First-principles data

## Pnma GeSe(100) on F-43m GaN(110)
r²SCAN+rVV10 with HSE06 band edges results
valence-band edge of GeSe above that of GaN: 1.32 eV
conduction-band edge of GeSe above that of GaN: -0.347 eV

## I4/m Ba2CaWO6(112) on Pm-3m BaSnO3(110), fit 3
r²SCAN+rVV10 results
work of interfacial separation: 2.98 J/m^2
shortest interfacial contact distance: 1.99 angstrom
dipole-induced potential shift at the interface: -0.709 eV

## vertical PdS₂/HfSe₂ heterostructure of monolayers
HSE06 with r²SCAN's spin-orbit shift results
calculated Eg(HfSe₂): 1.13 eV
calculated Eg(PdS₂): 2.21 eV

## P63/mmc Mg(0001) on Im-3m Li(110)
r²SCAN+rVV10 results
work of interfacial separation: 1.18 J/m^2
shortest interfacial contact distance: 2.79 angstrom
Φ(Mg) − Φ(Li): 0.598 eV

## P42/nmc ZrO2(101) on I4/mmm Ca4P2O(110)
r²SCAN+rVV10 with HSE06 band edges results
valence-band edge of ZrO₂ above that of Ca₄P₂O: -4.50 eV
conduction-band edge of ZrO₂ above that of Ca₄P₂O: -0.847 eV

## C2/m CuAl (112̄) with an I4/mmm In (001) overlayer, lattice match 4
r²SCAN+rVV10 results
work of interfacial separation: 1.84 J/m^2
shortest interfacial contact distance: 2.63 angstrom
Φ(In) − Φ(CuAl): -0.131 eV

## P6₃/m Nb₃Se₄ (101̄0) with a Fm3̄m Ca (111) overlayer
r²SCAN+rVV10 results
work of interfacial separation: 1.65 J/m^2
shortest interfacial contact distance: 2.76 angstrom
Φ(Ca) − Φ(Nb₃Se₄): -1.96 eV

## P-4m2 InGaP2(100) [zincblende (110)] on P63/mmc AgCoO2(10-10)
r²SCAN+rVV10 with HSE06 band edges results
valence-band edge of InGaP₂ above that of AgCoO₂: 0.864 eV
conduction-band edge of InGaP₂ above that of AgCoO₂: -0.150 eV

## P63/mmc WSe2(0001) on F-43m InAs(110), fit 2
r²SCAN+rVV10 with HSE06 band edges results
valence-band edge of WSe₂ above that of InAs: -0.0545 eV
conduction-band edge of WSe₂ above that of InAs: 1.07 eV

## Fm3̄m MgO (100)/C2/c Ba₂ZnO₃ (001)
r²SCAN+rVV10 with HSE06 band edges results
valence-band edge of MgO above that of Ba₂ZnO₃: -0.196 eV
conduction-band edge of MgO above that of Ba₂ZnO₃: 2.03 eV

## vertical Mg(OH)₂/PtSeS heterostructure of monolayers
r²SCAN+rVV10 with HSE06 band edges results
remark: this method failed a lab check: barrier for holes
valence-band edge of PtSeS above that of Mg(OH)₂: -0.911 eV

## Fm3̄m MgO (100) with a P2₁/m ZrTe₃ (001) overlayer
r²SCAN+rVV10 results
remark: this method failed a lab check: work of separation
work of interfacial separation: 0.378 J/m^2